HgCdSeTe (space group P4/mmm, tetragonal); GGA-PBEsol; ρ: 8.696 g/cc; mean distance to the closest neighbouring atom: 2.912 Å; lattice parameter along the a axis: 4.118 Å; c lattice constant: 5.850 Å; mean distance between the cadmium site and the 6 closest atoms: 2.916 Å
ScSbSeTe₂ (space group C2/m, monoclinic); PBE+D3(BJ); ρ: 5.864 g/cc; mean distance to the closest neighbouring atom: 2.844 Å; lattice parameter along the a axis: 19.83 Å; unit-cell edge length b: 4.046 Å; c lattice constant: 7.117 Å; conventional unit cell angle β: 96.50 degrees